Computed values

Within GGA-PBEsol, a Pb-on-Ga substitution (PbGa) in Ga4AsN3 (P-43m) (1 of 16 replaced) is found to have a lattice constant a of 4.842 Å, a mean distance from the doped site to its 4 nearest neighbours of 2.340 Å and a change in volume per atom of 2.702 %.
A sheet of NaBiAsBr (R3m) (3 layers) was studied in SevenNet-0+D3(BJ) (machine-learned potential), where its cleavage energy equals 0.91 J/m².
Within MS2, a (100)-oriented surface of FeTeSe (Pmn21) (d_slab = 7.5 Å) (remark: doubtful) is found to have a theoretical band gap of 0.30 eV.
A (11-20)-oriented surface of NiCoSi4 (R-3m) (d_slab = 3.8 Å) was studied in GGA-PBEsol, where its mean distance to the nearest neighbour equals 2.285 Å, its distance between the film's outermost nuclei equals 2.063 Å and its shortest distance between two atoms equals 2.271 Å.
An atomically thin sheet of W4Te3Se5 was studied in GGA-PBEsol, where its formation energy equals -0.37 eV per atom.
A (001)-oriented surface of CaO (d_slab = 14.2 Å) was studied in HSE06@PBE, where its electron affinity equals 0.97 eV. Measurements on CaO (Fm-3m) find an electron affinity of 0.8 eV (approximate).
AlGaN2 (Cm) was studied in revPBE+D3, where its theoretical band gap equals 2.92 eV.
Sr2TiSnO6 (Fm-3m) was studied in DFT-LDA, where its volume equals 12.3 Å³ per atom.
A (110)-oriented surface of CoLiO2 (P4/mmm) (d_slab = 6.3 Å) was studied in SevenNet-0 (machine-learned potential), where its surface energy equals 0.29 J/m².
Within GGA-PBE, neutral Ga on the As site (GaAs) (next to 3 Ga and 1 In) in Ga2InAs3 (P3m1) (24-atom simulation cell) is found to have a mean outward shift of the defect site's first shell of neighbours of 0.020 Å and a largest shift of a host atom of 0.067 Å.
The (001) surface of AlTaO4 (C2/m) (18.4 Å film) was studied in HSE03, where its ionization potential equals 7.78 eV.
A (100)-oriented surface of C49 TiSi2 (d_slab = 8.9 Å) was studied in WC, where its density of states within about 0.2 eV of the Fermi level equals 0.579 states/eV per atom.